Simulation summary

HISS gives the (11-20) surface of SrCaCu2P2 in P-3m1 (6.0 Å film) (remark: doubtful: this k-mesh is coarse for a metal) an electron affinity of 2.98 eV.
r²SCAN+rVV10 gives ScCuOS(11-20) surface in R-3m (film thickness 3.6 Å) an electron affinity of 3.53 eV.
r2SCAN gives Rb2PdH4(1 0 0) surface in P4_2/mnm (film thickness 14.5 Å) a surface energy of 0.21 J/m2.
PET-OMat-S (machine-learned potential) gives Se on the P site in Ca2Ni4PAs3 in P-4m2 (sublattice concentration 1/4) a substitution energy of 0.39 eV.